Simulation summary

Within DFT-PBE, a two-dimensional crystal of W<sub>2</sub>MoTe<sub>3</sub>Se<sub>3</sub> (remark: doubtful) is found to have an electron affinity (EA) of 3.80 eV.
Within DFT-PBE, the (010) facet of α-V<sub>2</sub>O<sub>5</sub> (Pmmn) (17.3 Å film) is found to have an E<sub>vac</sub> − E<sub>VBM</sub> of 6.58 eV.
Sc<sub>3</sub>In<sub>2</sub>GaN<sub>6</sub> (C2) was studied in DFT-PBE, where its calculated density equals 6.082 g cm⁻³, its average nearest-neighbor distance equals 2.226 Å, its unit-cell edge length a equals 5.584 Å, its unit-cell edge length b equals 9.621 Å, its c equals 5.586 Å and its lattice parameter β (conventional cell) equals 109.4 deg.
A neutral Sn vacancy (4-fold site) in ZrSn2GeO8 (I-4) (24-atom cell, from the pure elements) was studied in DFT (LDA) (remark: doubtful: it includes the strain energy of another functional's geometry), where its defect formation energy equals 10.96 eV.
A two-dimensional crystal of pyrochroite H<sub>2</sub>MnO<sub>2</sub> (3 layers) was studied in DFT-HSE06 (remark: not the ground state), where its maximum spin magnetic moment on a single atom equals 4.610 Bohr magnetons.
The (001) surface of LiNbO3 (C2/c) (14.7 Å film) was studied in HSEsol, where its E<sub>vac</sub> − E<sub>VBM</sub> equals 7.22 eV.
Within DFT (LDA), manganese at the titanium position (site 1 of 3) in WTi<sub>3</sub>Si<sub>4</sub> (Pmm2) (1 in 12) is found to have a D(E) averaged from about 0.4 eV below to about 0.4 eV above E<sub>F</sub> of 0.599 states/eV per atom.
CoNiB<sub>2</sub> (Amm2) was studied in WC, where its D(E) averaged from about 0.2 eV below to about 0.2 eV above E<sub>F</sub> equals 0.525 states/eV per atom and its avg. Fermi velocity v<sub>F</sub> equals 3.234 10⁵ m/s.